Computed values

1. bixbyite-type Zr₂ON₂ (space group Ibca): r2SCAN+rVV10 mean atomic volume 12.9 Å3/atom
2. tetragonal ZnCe₂As₄ (space group P4̄m2): r2SCAN+rVV10 (remark: the magnetic order is undecided) maximum local moment m_max 0.79 μB, magnetization 0.00 T, abs(P(EF)) 0.00 %, E(lowest non-FM order) − E(FM) -3 meV per magnetic atom